DFT results

Calculations on the reaction Sc(MeCp)2* → Sc(cyclo[C(CH2)CHCHCHCH])(MeCp)* + H* on Sc/Si-terminated ScSi(010) (axes c < a < b) with harmonic transition-state theory on optB88-vdW//rev-vdW-DF2 (remark: the same calculation in rev-vdW-DF2 missed its lab check on barriers; the barrier may be too low, as DFT didn't follow the whole path) yield a log10 of the forward rate constant in s⁻¹ at 200 °C of 1.7, a log10 of the forward rate constant in s⁻¹ at 300 °C of 3.7, a log10 of the forward rate constant in s⁻¹ at 400 °C of 5.1 and a log10 of the reverse rate constant in s⁻¹ at 300 °C, per site at unit coverages of 3.1. With harmonic transition-state theory on optB88-vdW//rev-vdW-DF2, we obtain for the reaction Ir(EtCp)(cod)* + O* → Ir(cyclo[CCH2CH2CHCHCH2CH2CH])(EtCp)* + OH* on Ir(111) (cod: 1,5-cyclooctadiene) (remark: the same calculation in rev-vdW-DF2 missed its lab check on barriers; a lower path, on which other bonds change too, may exist) a log10 k<sub>fwd</sub> (s⁻¹ per site, unit coverages) at 200 °C of 3.8, a log10 k<sub>fwd</sub> (s⁻¹ per site, unit coverages) at 300 °C of 5.4, a log10 k<sub>fwd</sub> (s⁻¹ per site, unit coverages) at 400 °C of 6.5 and a log10 of the reverse rate constant in s⁻¹ at 300 °C, per site at unit coverages of -12.4.